Simulation summary

When the (110) surface of MoRu2Ni2 in I4mm (3.7 Å film) is calculated with DFT-HSE06, the density of states within about 0.2 eV of the Fermi energy is 0.787 states/eV per atom.